Calculated properties

When orthorhombic Ga4NP2Bi in No. 25 is calculated with DFT-r2SCAN, the formation energy is -0.13 eV per atom. We ran DFT (LDA) on monoclinic RbC2O2 in No. 12 (remark: doubtful: it includes the strain energy of another functional's geometry) and found that its formation energy is -1.17 eV per atom. We ran TM on orthorhombic Ta3Rh5 in No. 65 and found that its formation energy is -0.51 eV per atom. We ran DFT-r2SCAN on hexagonal Mg5Cu in No. 189 and found that its formation energy is 0.03 eV per atom.